DFT results

tetragonal ZnF2(100) with a hexagonal La(0001) overlayer by r2SCAN+rVV10 => shortest distance across the interface 2.34 angstrom, interface dipole Δ -0.972 eV
rock-salt KF(100) with a CsCl-type PrCd(100) overlayer by r2SCAN+rVV10 => shortest distance across the interface 2.62 angstrom, interface dipole Δ 3.31 eV
Fm-3m DyH2(111) on P-3m1 MgO2H2(0001) by r2SCAN+rVV10 => shortest distance across the interface 1.66 angstrom, interface dipole Δ 1.27 eV
cubic CsPbCl3(100) with a fcc Pt(100) overlayer by r2SCAN+rVV10 => shortest distance across the interface 2.40 angstrom, interface dipole Δ 0.984 eV